compound, symmetry, functional, remark, result
Zr4InSiC2, P-6m2, PET-OMat-S (machine-learned potential), -, elastic constant C44 76.78 GPa; Poisson's ratio (Hill average) 0.243; longitudinal speed of sound in a polycrystal 5.952 km/s; transverse speed of sound in a polycrystal 3.469 km/s; elastic Debye temperature 442.4 K
ordered Cd0.2Hg0.4Zn0.4Te, R3m, PBEsol, -, elastic constant C44 14.94 GPa; Poisson's ratio (Hill average) 0.333; longitudinal speed of sound in a polycrystal 3.142 km/s; transverse speed of sound in a polycrystal 1.574 km/s; elastic Debye temperature 166.1 K
MnPd8, I4/mmm, SevenNet-0 (machine-learned potential), -, elastic constant C44 64.84 GPa; Poisson's ratio (Hill average) 0.373; longitudinal speed of sound in a polycrystal 4.170 km/s; transverse speed of sound in a polycrystal 1.875 km/s; elastic Debye temperature 253.8 K
TaMo6, R-3m, PET-MAD-S 1.6 (machine-learned potential), -, elastic constant C44 96.18 GPa; Poisson's ratio (Hill average) 0.274; longitudinal speed of sound in a polycrystal 5.175 km/s; transverse speed of sound in a polycrystal 2.889 km/s; elastic Debye temperature 379.8 K
Pd2Au2Al, I4/mmm, SevenNet-0 (machine-learned potential), -, elastic constant C44 45.57 GPa; Poisson's ratio (Hill average) 0.422; longitudinal speed of sound in a polycrystal 3.685 km/s; transverse speed of sound in a polycrystal 1.350 km/s; elastic Debye temperature 180.8 K
Ba2MgAu6Si, R-3m, SevenNet-0 (machine-learned potential), -, elastic constant C44 15.12 GPa; Poisson's ratio (Hill average) 0.386; longitudinal speed of sound in a polycrystal 2.953 km/s; transverse speed of sound in a polycrystal 1.275 km/s; elastic Debye temperature 145.6 K
Ta2VFe, P4/mmm, PET-OMat-S (machine-learned potential), -, elastic constant C44 67.65 GPa; Poisson's ratio (Hill average) 0.347; longitudinal speed of sound in a polycrystal 4.664 km/s; transverse speed of sound in a polycrystal 2.257 km/s; elastic Debye temperature 306.0 K
MoNi9Al2, P4/mmm, MACE-MPA-0 (machine-learned potential), -, elastic constant C44 132.7 GPa; Poisson's ratio (Hill average) 0.288
BaGaAl, P4/nmm, MACE-MPA-0 (machine-learned potential), -, elastic constant C44 18.05 GPa; Poisson's ratio (Hill average) 0.204; longitudinal speed of sound in a polycrystal 3.332 km/s; transverse speed of sound in a polycrystal 2.031 km/s; elastic Debye temperature 218.4 K
Ti4C3Bi, R-3m, MACE-MPA-0 (machine-learned potential), doubtful: the cell is unstable against strain in DFT, elastic constant C44 87.29 GPa; Poisson's ratio (Hill average) 0.272; longitudinal speed of sound in a polycrystal 7.119 km/s; transverse speed of sound in a polycrystal 3.983 km/s; elastic Debye temperature 560.0 K
Cd5HgS2Se4, P3, SevenNet-0 (machine-learned potential), -, elastic constant C44 11.72 GPa; Poisson's ratio (Hill average) 0.368
Fe2P-type Pd2Si, -, PBEsol, -, elastic constant C44 109.6 GPa
Zr2Ge, P4/nmm, PET-MAD-S 1.6 (machine-learned potential), -, elastic constant C44 48.68 GPa; Poisson's ratio (Hill average) 0.334
LaAg2Sn2, P4/nmm, PET-OMAD-S (machine-learned potential), -, elastic constant C44 12.01 GPa; Poisson's ratio (Hill average) 0.402
Sb2STe2, R-3m, rVV10, -, elastic constant C44 19.96 GPa; Poisson's ratio (Hill average) 0.259
ordered ZnSe0.5Te0.125S0.375, R3m, SevenNet-0+D3(BJ) (machine-learned potential), -, elastic constant C44 18.02 GPa; highest zone-centre vibration of the computed cell 265.2 cm⁻¹; energy of mixing from Zn2SeTe and Zn2SeS in the R3m structure 14.23 meV/atom; Poisson's ratio (Hill average) 0.357; longitudinal speed of sound in a polycrystal 4.321 km/s; transverse speed of sound in a polycrystal 2.039 km/s
Ag5Cu2, I4/mmm, PET-MAD-S 1.6 (machine-learned potential), -, elastic constant C44 51.57 GPa; Poisson's ratio (Hill average) 0.349; longitudinal speed of sound in a polycrystal 3.691 km/s; transverse speed of sound in a polycrystal 1.776 km/s; elastic Debye temperature 237.5 K
Co2Ni3, R-3m, PET-OMat-S (machine-learned potential), -, elastic constant C44 83.05 GPa; Poisson's ratio (Hill average) 0.282; longitudinal speed of sound in a polycrystal 5.977 km/s; transverse speed of sound in a polycrystal 3.291 km/s; elastic Debye temperature 494.3 K
MgHfAs2, R3m, PET-OMAD-S (machine-learned potential), -, elastic constant C44 7.13 GPa; Poisson's ratio (Hill average) 0.397; longitudinal speed of sound in a polycrystal 3.817 km/s; transverse speed of sound in a polycrystal 1.575 km/s; elastic Debye temperature 193.8 K
CdZn2Se2Te, P3m1, Stillinger-Weber (force field), -, elastic constant C44 23.27 GPa; Poisson's ratio (Hill average) 0.304; longitudinal speed of sound in a polycrystal 4.229 km/s; transverse speed of sound in a polycrystal 2.243 km/s; elastic Debye temperature 251.4 K
Zr3Ti3FeSe2, P31m, PET-OMat-S (machine-learned potential), -, elastic constant C44 64.87 GPa; highest zone-centre vibration of the computed cell 313.0 cm⁻¹; Poisson's ratio (Hill average) 0.287; longitudinal speed of sound in a polycrystal 5.483 km/s; transverse speed of sound in a polycrystal 2.996 km/s; elastic Debye temperature 382.5 K
CaAu4Ag2, I4/mmm, PET-OMat-S (machine-learned potential), -, elastic constant C44 13.63 GPa; Poisson's ratio (Hill average) 0.381; longitudinal speed of sound in a polycrystal 3.057 km/s; transverse speed of sound in a polycrystal 1.341 km/s; elastic Debye temperature 165.9 K
Y5RhAu4, P4/mmm, PET-OMAD-S (machine-learned potential), -, elastic constant C44 35.74 GPa; Poisson's ratio (Hill average) 0.341; longitudinal speed of sound in a polycrystal 3.676 km/s; transverse speed of sound in a polycrystal 1.807 km/s; elastic Debye temperature 216.6 K
V2Mo3, R-3m, PET-OMAD-S (machine-learned potential), -, elastic constant C44 92.47 GPa; Poisson's ratio (Hill average) 0.355; longitudinal speed of sound in a polycrystal 5.966 km/s; transverse speed of sound in a polycrystal 2.825 km/s; elastic Debye temperature 389.7 K
Nb4Sn3, I4/mmm, PET-OMat-S (machine-learned potential), -, elastic constant C44 59.04 GPa; Poisson's ratio (Hill average) 0.296; longitudinal speed of sound in a polycrystal 4.989 km/s; transverse speed of sound in a polycrystal 2.687 km/s; elastic Debye temperature 329.5 K
Au6InSb, P-6m2, MACE-MPA-0 (machine-learned potential), -, elastic constant C44 8.79 GPa; highest zone-centre vibration of the computed cell 114.2 cm⁻¹; Poisson's ratio (Hill average) 0.470; longitudinal speed of sound in a polycrystal 2.675 km/s; transverse speed of sound in a polycrystal 0.641 km/s; elastic Debye temperature 80.86 K
VPtGa, I4mm, PET-OMat-S (machine-learned potential), -, elastic constant C44 71.50 GPa; Poisson's ratio (Hill average) 0.340; longitudinal speed of sound in a polycrystal 4.645 km/s; transverse speed of sound in a polycrystal 2.289 km/s; elastic Debye temperature 313.5 K
Rb2MgI4, I4/mmm, PBEsol, -, elastic constant C44 2.62 GPa; highest zone-centre vibration of the computed cell 190.7 cm⁻¹; Poisson's ratio (Hill average) 0.330; longitudinal speed of sound in a polycrystal 2.327 km/s; transverse speed of sound in a polycrystal 1.173 km/s; elastic Debye temperature 112.2 K
Pt4Pd5Ge4, I4/m, PET-OMat-S (machine-learned potential), -, elastic constant C44 42.10 GPa; Poisson's ratio (Hill average) 0.442; longitudinal speed of sound in a polycrystal 3.608 km/s; transverse speed of sound in a polycrystal 1.166 km/s; elastic Debye temperature 157.9 K
PtNiAgAl3, P3m1, PBEsol, -, elastic constant C44 61.65 GPa; Poisson's ratio (Hill average) 0.355; longitudinal speed of sound in a polycrystal 4.888 km/s; transverse speed of sound in a polycrystal 2.320 km/s; elastic Debye temperature 319.0 K
RhCoP, P4/nmm, PET-OMat-S (machine-learned potential), -, elastic constant C44 76.94 GPa; Poisson's ratio (Hill average) 0.318; longitudinal speed of sound in a polycrystal 6.260 km/s; transverse speed of sound in a polycrystal 3.232 km/s; elastic Debye temperature 470.0 K
LaZrAs, P4/nmm, PET-MAD-S 1.6 (machine-learned potential), -, elastic constant C44 33.81 GPa; Poisson's ratio (Hill average) 0.290; longitudinal speed of sound in a polycrystal 3.885 km/s; transverse speed of sound in a polycrystal 2.111 km/s; elastic Debye temperature 240.9 K